Si$_{2}$CN$_{4}$ (Aea2), interstitial aluminum atom
functional: r2SCAN
distance from the Al atom to its nearest neighbour, N (charge +3): 1.93 Å
distance from the Al atom to its nearest neighbour, N (charge +1): 1.83 Å
distance from the Al atom to its nearest neighbour, N (charge 0): 1.92 Å
distance from the Al atom to its nearest neighbour, N (charge -1): 1.89 Å
distance from the Al atom to its nearest neighbour, N (charge -3): 1.96 Å
distance from the Al atom to its nearest neighbour, N (charge -4): 1.91 Å